First-principles data

| Compound | Space group | experiment | Theory | Remark | Result |
|---|---|---|---|---|---|
| Ga3AsS3 | Pc | - | DFT (r2SCAN) | - | electrons' least distance to the next band, among the states near their edge 0.51 eV; holes' least distance to the next band, among the states near their edge 0.14 eV; mean mass of the heavier carrier 1.28 mₑ |
| Zn2SeIBr | Imm2 | - | HSE06+D3 | - | theoretical band gap 2.92 eV |
| TlCa2AsTe4 | Cm | - | DFT (r2SCAN) | without LO-TO splitting | highest zone-center phonon frequency 197 cm⁻¹ |
| BaAl2Si2O8 | P21/c | density = 3.34 g/cm³ (paracelsian, 298 K, X-ray diffraction) | DFT (r2SCAN) | - | density 3.33 g/cm³; energy above competing phases -51 meV/atom; cohesive energy 6.45 eV/atom |
| magnesium zinc nitride MgZn2N2 | P-3m1 | - | DFT (r2SCAN) | - | density 5.60 g/cm³; cohesive energy 3.17 eV/atom |
| Cs2UO4 | I4/mmm | - | the Bethe-Salpeter equation (on r²SCAN's bands) | - | binding energy of the lowest singlet exciton by the Bethe-Salpeter equation 1.227 eV; height of the first bright exciton above the lowest singlet 776 meV; total oscillator strength of the first bright exciton 1.83 per nm³; height of the lowest singlet exciton above the lowest triplet 565.7 meV |
| potassium niobium sulfide KNbS2 | P6_3/mmc | - | a calculation of effective masses (r²SCAN on HSE06's structure, without spin-orbit coupling) | - | hole mass in the lightest direction 0.39 mₑ; hole mass in the heaviest direction 0.67 mₑ; holes' distance to the next band at their edge 0.78 eV; electrons' least distance to the next band, among the states near their edge 0.00 eV; holes' least distance to the next band, among the states near their edge 0.55 eV; mean mass of the heavier carrier in r2SCAN 0.90 mₑ |
| ZrP2S6 | P4_2/m | - | HSE06+D3 | - | theoretical band gap 2.56 eV |